First-principles data

ordered Ta0.75Nb0.25Al (Pm) by r²SCAN => density of states N(E) averaged over approximately EF ± 0.2 eV 0.469 states/eV per atom
AlAs2B3P2 (P3m1) by MN15-L => density of states N(E) averaged over approximately EF ± 0.2 eV 0.108 states/eV per atom
Ir2RuSi2 (P-3m1) by r²SCAN => density of states N(E) averaged over approximately EF ± 0.2 eV 0.509 states/eV per atom, free-carrier plasma energy averaged over all directions 6.277 eV, ħω_p,ab 6.772 eV, ħω_p,c 5.148 eV, (ρλ)_avg over directions 9.307 10⁻¹⁶ Ω m², ρλ figure of merit for basal-plane transport 8.265 10⁻¹⁶ Ω m²
Cu2PtRh (Cmmm), on the lattice of PtAgCu2 by GGA-PBEsol => density of states N(E) averaged over approximately EF ± 0.2 eV 1.556 states/eV per atom, average vF 2.538 10⁵ m/s, largest on-site spin moment 0.000 μB, free-carrier plasma energy averaged over all directions 5.758 eV, (ρλ)_avg over directions 5.756 10⁻¹⁶ Ω m²
CuLaNiSi (P63mc), on the lattice of SrNiCuSi by HSE => density of states N(E) averaged over approximately EF ± 0.2 eV 0.535 states/eV per atom
Se3Ti2 (R-3c), +1% biaxial strain in the (0001) plane, other dimensions held by GFN1-xTB (tight binding) => density of states N(E) averaged over approximately EF ± 0.2 eV 4.123 states/eV per atom, E_strained − E_unstrained 2.500 meV atom⁻¹, mean in-plane stress (negative in compression) 1.522 GPa
AgAl5Ni4 (P4/mmm) by OFR2 => density of states N(E) averaged over approximately EF ± 0.2 eV 0.365 states/eV per atom
Ga2NAs (R3m) by WC => density of states N(E) averaged over approximately EF ± 0.2 eV 0.142 states/eV per atom